Simulation summary

InBiBr₆, 2D slab; DFT (PBEsol) (remark: doubtful: the cell and its end members may not have kept one structure); alloy formation energy referenced to the corresponding BiBr₃ and InBr₃ sheets 3.504 meV atom⁻¹